* a-In–Ga–Zn–O with cation ratio In:Ga:Zn = 1:1:2, Ga atom (neighbours O at 1.82, 1.85, 1.85 and 1.86 Å; nearest metal Ga at 3.06 Å; 2.46 Å from the defect) at interstitial H (charge 0; as H on metal; nearest metals Zn at 1.7 Å, Ga at 2.0 Å, Zn at 2.3 Å, Ga at 2.5 Å and Ga at 3.4 Å): HSE06 on r2SCAN geometries (remark: a learned potential made the glass; the structure isn't a minimum in HSE06; this method's Ga and In couplings were 30 to 70% too small in two measured radicals; the isotropic part lacks core polarization; this form is never the stable one in HSE06) Fermi contact term of the ⁶⁹Ga nucleus -33.1 MHz, ⁶⁹Ga hyperfine tensor principal component with the smallest absolute value -32.7 MHz, principal ⁶⁹Ga hyperfine coupling constant of intermediate magnitude -32.9 MHz, largest-magnitude principal value of the ⁶⁹Ga hyperfine tensor -33.6 MHz
* pseudomorphic monolayer of Ir on Ru(0001): DFT (PBEsol) (remark: the added element's arrangement is assumed) work function 5.52 eV
* dimer-reconstructed Si(100)-(2×1) surface with each dimer atom capped by one H, etch step (*Si)2(*SiH)SiH + CF2(g) → (*Si)2SiH-CF2-*SiH (CF2 inserting into the Si-Si dimer bond), lateral cell area of 1.18 nm²: rev-vdW-DF2//r2SCAN+rVV10 (remark: r2SCAN+rVV10 missed its lab check on barriers) reaction barrier with respect to the adsorbed reactant 0.38 eV, TS energy relative to separated reactants 0.24 eV, Eb,rev 2.64 eV, maximum energy climb along the reaction path, from any state to a later one 0.38 eV
* AlN in the NaCl (B1) structure with 6.25% zirconium on the metal sites and compensating metal vacancies on 2.08% of them, zero external stress, random alloy modelled by one Al44Zr3N48 SQS: r2SCAN+rVV10 mean Bader charge on Zr atoms 2.37 e, mean Bader charge on Al atoms 2.54 e, mean Bader charge on N atoms -2.48 e
* the gas-phase reaction Rh(hfac)(CO)2 → Rh(CO)2 + hfac, hfac: hexafluoroacetylacetonato: CCSD(T)//PBE0-D3(BJ) (remark: not checked against measurements) ΔH_diss(298 K) of the bond 444.7 kJ mol⁻¹
* a-In–Ga–Zn–O with cation ratio In:Ga:Zn = 1:2:1, O atom (bonded to 1 In and 2 Ga; 2.64 Å from the defect) at interstitial H (charge +1; as a hydroxyl; nearest metals Ga at 2.4 Å, Ga at 2.4 Å, Zn at 2.4 Å, Ga at 2.7 Å and Zn at 2.9 Å): LAK on r2SCAN geometries (remark: such values missed their lab check; a learned potential made the glass) C_Q(¹⁷O) 6.57 MHz
* hydroxylated α-Al2O3(0001) (15.3 bridging OH/nm²), band of the bend of OH bonded to two Al (mixed with the bend of OH bonded to two Al and Hf; the 2nd highest in wavenumber of 3 such; one mode per cell) at the reacting site after the step O-H* + Hf(OMe)4 → O-Hf(OMe)3* + MeOH, lateral cell size 1.4 nm²: rev-vdW-DF2 (remark: such values missed their lab check in r2SCAN+rVV10; the product may have lower forms) wave number (harmonic) 1045 cm-1
* surface reaction CH3NCH_ads → CH3N_ads + CH_ads over Co(0001): RPBE//rev-vdW-DF2 (remark: not checked against measurements) reaction energy at infinite separation of the adsorbed species -0.27 eV
* aqueous [IrCl(OH)(H2O)4]⁺, octahedral, singlet: ωB97M-V/SMD//B3LYP-D4 with no outer waters IAO-derived charge on the iridium atom 1.25 e, chlorine ligand partial charge from intrinsic atomic orbital analysis -0.55 e, partial charge on the hydroxide ligand from intrinsic atomic orbital analysis -0.56 e, mean net charge per inner-sphere water molecule in the intrinsic atomic orbital basis 0.22 e, q_IAO(most positive H) 0.448 e
* a-In–Ga–Zn–O with cation ratio In:Ga:Zn = 2:3:1, O atom (bonded to 3 Ga; 3.40 Å from the defect) at interstitial H (charge -1; as H on metal; nearest metals Ga at 1.6 Å, In at 2.2 Å, Ga at 3.0 Å, Zn at 3.0 Å and Ga at 3.3 Å): HSE06 on r2SCAN geometries (remark: such values missed their lab check; a learned potential made the glass; usually not the lowest form at this charge; includes a lasting rearrangement of the glass) C_Q(¹⁷O) 5.84 MHz
* α-cristobalite SiO2(101) with 4.9 single silanols per nm², C atom (in C6H16HfN2; bonded to 3 H and N; one of 2 alike) of the adsorbed product of the step O-H* + O-Hf(NEtMe)3* → (O)2Hf(NEtMe)2* + HNEtMe (earlier: Hf(NEtMe)4 binds at O-H and loses NEtMe as HNEtMe), coverage 0.61 per nm²: r2SCAN ΔSCF on r2SCAN+rVV10 geometries (remark: its lab check passed, but had no case like this; the product may have lower forms) C 1s XPS binding energy referred to the vacuum level of the surface before adsorption and calibrated to a single measured peak 291.21 eV
* free pair of neutral oxygen and mercury atoms, screened-to-unscreened ratio of the internuclear potential, for the lowest state found: scalar-relativistic r2SCAN (remark: not checked against measurements) screening function at an interatomic distance of 1.1 Å 0.00487, screening function at an interatomic distance of 1.2 Å 0.00310, screening function at an interatomic distance of 1.3 Å 0.00189, screening function at an interatomic distance of 1.4 Å 0.00108, screening function at an interatomic distance of 1.5 Å 0.000549, screening function at an interatomic distance of 1.6 Å 0.000227
* monoclinic zirconium dioxide in P2_1/c, #14, Mn in an interstitial position, in the lowest-energy configuration along its migration path: DFT (PBEsol) (remark: a rival form or path lies close; not checked against measurements) relaxation volume ΔV_rel of the +3 charge state, Fermi energy at the valence band edge 6.8 Å³, Ω_rel for q = +3 with EF at the conduction-band minimum 9.7 Å³
* InGaZnO4 in P2/m, Mg on Zn's site next to a vacancy of Zn, Ga and Zn ordered in rows, charge -1, spin 1/2, about C1 symmetry, nucleus: Ga with 4 O at 1.82 to 1.89 Å, 2.39 Å from the atom with the most spin: PBEsol on HSE06 geometries (remark: this charge is never the stable one; the isotropic part lacks core polarization) Fermi contact term for ⁶⁹Ga -36.0 MHz, b(⁶⁹Ga) (axial hf term, A∥ = a + 2b) 0.75 MHz
* additional ruthenium atom in the amorphous ZrB2 matrix, optimized from starting points in the largest free-volume pockets, avg. over sites: DFT (r2SCAN) (remark: a learned potential made the glass) QTAIM charge of Ru at the equilibrium position -0.74 e, volume of the Bader basin of Ru at its resting site 17.1 Å³, m_Ru at the local minimum 0.0 Bohr magnetons, shortest interatomic distance from Ru after relaxation 2.10 Å
* CuAu-ordered Ga0.5Al0.5As, substitutional Au on the Ga site, alloy with an ordered atomic arrangement: DFT (r2SCAN) dNN(Au–As) at q = 0 2.50 Å, distance of the Au atom from the lattice site, charge 0 0.09 Å, dNN(Au–As) at q = -1 2.51 Å, distance of the Au atom from the lattice site, charge -1 0.05 Å, dNN(Au–As) at q = -2 2.51 Å, distance of the Au atom from the lattice site, charge -2 0.06 Å